Computed values

gas-phase reaction RuF3 + H2 → RuHF2 + HF by CCSD(T)//PBE0-D3(BJ) (remark: not checked against measurements; oxidative addition wasn't searched) -> ΔH‡ (298 K), one step, relative to separated reactants 41.9 kJ/mol
a-InGaZnO (In:Ga:Zn = 4:1:1), In atom (bonded to 6 O; 3.76 Å from the defect) at an O vacancy holding two H (charge 0; as two H on metals; the missing O was bonded to 3 In and 1 Ga; nearest metals In at 2.2 Å, In at 2.2 Å, In at 2.2 Å, Ga at 2.3 Å and In at 3.1 Å) by HSE06 on r2SCAN geometries (remark: such values missed their lab check, which had only other elements; a learned potential made the glass) -> ¹¹⁵In nuclear quadrupole coupling constant (C_Q) 214 MHz
HF-induced splitting of SiH3-SnH3 (SiGeSn model cluster) at its Si–Sn bond under aqueous conditions, microsolvated by 3 extra waters, 1 mol/L etchant, associative route by DLPNO-CCSD(T)/CBS//B3LYP-D4 plus ωB97M-V/SMD solvation (remark: this method missed its lab check; no saddle was found, so a constrained structure stands in for it) -> ΔG_TS2 relative to the free reactants (Si-Sn breaking, T = 25 °C) 84.2 kJ/mol
amorphous phase of InGaZnO4 (3 K/ps quench), O atom (bonded to 2 In and 1 Ga; 2.29 Å from the defect) at an O vacancy (charge +2; the missing O was bonded to 3 In and 1 Zn; nearest metals In at 2.2 Å, In at 2.3 Å, In at 2.6 Å, Zn at 2.7 Å and Ga at 3.1 Å) by r2SCAN (remark: not checked against measurements; a learned potential made the glass; without the cell's charged background, about 0.2 eV higher per unit of positive charge; with the core hole its sign may differ) -> initial-state contribution to the O 1s binding energy shift from the average over O atoms in the defect-free film 0.30 eV, O 1s BE shift (initial state only, same atom, defective minus pristine) 0.76 eV
OH-terminated amorphous SiO2 (4.1 OH nm⁻²), N atom (in C2H6NSi; bonded to 2 C and Si; accepting an H bond from O) of the adsorbed product of the step O-SiH(NMe2)2* → O-SiH(NMeCH2)* + HNMe2 (earlier: SiH(NMe2)3 binds at O-H and loses NMe2 as HNMe2), adsorbate coverage of 0.69 per nm² by r2SCAN on r2SCAN+rVV10 geometries (remark: one small patch, and a learned potential made the glass; the surface is metastable, as it has a lower form; the product may have lower forms) -> Bader atomic charge q(N) in the electronic ground state -1.41 e, Bader charge of N with the core hole (hole charge included) -1.24 e, Bader electrons gained by the adsorbate upon core-hole creation (overestimates the charge transfer) 0.15
magnesium aluminium oxide spinel, N_{O} center by r2SCAN (remark: the spin is unsure) -> N local moment for q = +4 (PAW sphere) 0.45 μB, N local moment for q = +2 (PAW sphere) 0.54 μB, N local moment for q = +1 (PAW sphere) 1.04 μB, N local moment for q = 0 (PAW sphere) 0.51 μB
free-standing (101) slab of polar orthorhombic (Pca21) HfO2 with 12 cation layers, polar axis [001], coverage of 3 H2O per 36 Å² on each face, with 1 H⁺ per 36 Å² shifted from the positive face to the negative face by one-shot HSE06 on r2SCAN+rVV10 orbitals and geometries (remark: not checked against measurements; some molecules are loosely bound and turn easily; sensitive to the arrangement of H) -> ΔIP vs. bare film (bulk VBM reference, mean of both surfaces) -0.36 eV
reaction TaOCl⁺(g) → TaCl⁺(g) + O(g) by ωB97M-V//ωB97X-D3(BJ) (remark: not checked against measurements) -> dissociation energy D_0 7.34 eV